Simulation summary

We ran SevenNet-l3i5 (machine-learned potential) on the cubic CdDyLaZn (110) surface in #216 (5.2 Å film) and found that its E_surf is 0.4 J/m2. We ran PBEsol on the orthorhombic GeSc2Se2Te2 (010) surface in #44 (5.7 Å film) and found that its E_surf is 0.3 J/m2. When the rhombohedral copper chromium disulfide (11-20) surface in #160 (3.5 Å film) is calculated with PBE (remark: doubtful: it includes the strain energy of another functional's geometry), the E_surf is 0.4 J/m2. We ran rigid-ion Morse (force field) on the tetragonal O6SnSr2Zr (100) surface in #127 (11.6 Å film) and found that its E_surf is 1.8 J/m2. We ran PBE on the (11-20) surface of Pb3CdS4 in R-3m (8.2 Å film) and found that its E_surf is 0.2 J/m2. When the orthorhombic RuSiTi (001) surface in #62 (10.9 Å film) is calculated with r2SCAN (remark: doubtful: it includes the strain energy of another functional's geometry), the E_surf is 2.6 J/m2. We ran PBEsol on the tetragonal sodium thioarsenate (001) surface in #114 (10.8 Å film) (remark: doubtful: it includes the strain energy of another functional's geometry) and found that its E_surf is 0.3 J/m2. When the face-centered cubic ruthenium (001) surface (7.5 Å film) is calculated with CHGNet 0.3.0 (machine-learned potential), the E_surf is 2.0 J/m2. When the (110) face of roquesite (copper indium sulfide) (5.9 Å film) is calculated with PET-MAD-S 1.6+D3(BJ) (machine-learned potential), the E_surf is 0.7 J/m2. We ran PBE+D3(BJ) on the (11-20) surface of Hg2Zn3S4Se in R3m (7.9 Å film) (remark: doubtful: it includes the strain energy of another functional's geometry) and found that its E_surf is 0.4 J/m2. We ran SevenNet-0 (machine-learned potential) on the hexagonal germanium telluride (10-10) surface in #194 (18.4 Å film) and found that its E_surf is 0.2 J/m2. When the CuPt-ordered Ga0.5Al0.5As (11-20) surface in #160 (10.2 Å film) is calculated with r2SCAN (remark: doubtful: it includes the strain energy of another functional's geometry), the E_surf is 0.8 J/m2. When the rutile molybdenum dioxide (001) surface in #136 (6.4 Å film) is calculated with PBE, the E_surf is 1.0 J/m2. When the hcp nickel (10-10) surface in #194 (6.4 Å film) is calculated with PET-OMat-S (machine-learned potential), the E_surf is 2.1 J/m2. Experiment gives Ni (Fm-3m) a mean surface energy of 1.81 J/m² (solid-vapor, at the melting point). When the (010) surface of MnCoP in Pnma (3.4 Å film) is calculated with r2SCAN (remark: doubtful: it includes the strain energy of another functional's geometry), the E_surf is 2.1 J/m2. When the (110) surface of CdCu2 in I4/mmm (4.4 Å film) is calculated with PET-MAD-S 1.6 (machine-learned potential), the E_surf is 1.1 J/m2.